First-principles data

## isolated slab with 6 metal-atom layers built from bulk P21/c HfO₂ in the (-111) orientation, bare, doped with 2 N for O and 1 O vacancy per 44 Å² cell, dopants in the second cation layer
one-shot HSE06 on r²SCAN+rVV10 orbitals and geometries results
remark: the same calculation in r2SCAN+rVV10 missed its lab check
energy of segregation from the center of the slab (negative if exothermic): -0.141 eV per N

## T-phase (P42/nmc) Hf₀.₅Zr₀.₅O₂ (101) film with 6 layers of metal ions and vacuum on both sides, indexed on a 3.6 × 3.6 × 5.2 Å cell, Hf and Zr in alternate planes, bare, doped with 2 N for O and 1 O vacancy per 45 Å² cell, dopants in the outermost cation layer
LDA on r²SCAN+rVV10 geometries results
remark: the same calculation in r2SCAN+rVV10 missed its lab check; the doped film is only metastable; the doped film is only metastable with the dopants in the middle
energy of segregation from the center of the slab (negative if exothermic): -0.261 eV per N

## free-standing (001) slab of polar orthorhombic (Pca21) ZrO₂ with 6 cation layers, polar axis c, 1×2 cell, with 2 × (OH⁻ added on the positive face and H⁺ added on the negative face), doped with 2 N for O and 1 O vacancy per 53 Å² cell, dopants in the outermost cation layer at the polarization's negative face
one-shot HSE06 on r²SCAN+rVV10 orbitals and geometries results
remark: the same calculation in r2SCAN+rVV10 missed its lab check; the doped film is only metastable with the dopants in the middle
energy of segregation from the center of the slab (negative if exothermic): -1.096 eV per N